Simulation summary

Ti$_2$CoAl in #139, neutral Al vacancy, 32-atom cell, from the pure elements by PBEsol → defect formation energy 3.61 eV
ScPd$_2$Ni in #123, neutral Pd antisite on the Sc site, 32-atom cell, from the pure elements by HSE06 (remark: doubtful: it includes the strain energy of another functional's geometry) → defect formation energy 0.43 eV
MgY$_2$ScC in #123, neutral Mg antisite on the Y site, 40-atom cell, from the pure elements by HSE06 (remark: doubtful: it includes the strain energy of another functional's geometry) → defect formation energy 1.25 eV
VRu2Zn in Fm-3m, neutral Zn vacancy, 32-atom cell, from the pure elements by r2SCAN → defect formation energy 2.75 eV
Mg2Cd2Se3Te in R3m, neutral Cd vacancy (next to 4 Se), 32-atom cell, from the pure elements by HSE06 (remark: doubtful: it includes the strain energy of another functional's geometry) → defect formation energy 4.15 eV
RbMnP in P4/nmm, neutral H interstitial, 24-atom cell, from the pure elements by LDA (remark: doubtful: it includes the strain energy of another functional's geometry) → defect formation energy 0.13 eV
hexagonal LaBr$_3$, neutral interstitial O, 24-atom cell, Br-rich by r2SCAN → defect formation energy 0.31 eV
Mg$_6$Sn$_5$Bi in #12, neutral Sn vacancy (site 1 of 3), 24-atom cell, from the pure elements by r2SCAN → defect formation energy 0.40 eV